Computed values

HfSi2N4 (I-42d) by PBE (remark: doubtful) => theoretical band gap 2.96 eV